First-principles data

Ir_Cu defect 2.5 Å below the Cu(110) surface
functional: r²SCAN+rVV10 on rescaled rev-vdW-DF2 geometries
remark: the same calculation in rev-vdW-DF2 missed its lab check on pure metals
substitutional energy of Ir at the Cu site (μ_Ir and μ_Cu from the pure solids): 0.44 eV
segregation energy relative to the equivalent site 3.7 Å below the surface (negative if this site is favored): 0.26 eV